First-principles data

Task: estimate the GGA-PBEsol result for a thin film exposing the (10-11) face of FeSn (around 8 Å in thickness).
Answer: DOS near EF (about ±0.2 eV) 0.924 states/eV per atom, electron spin polarization in an energy window around EF -35.69 % and largest single-site spin moment (m_max) 2.340 Bohr magnetons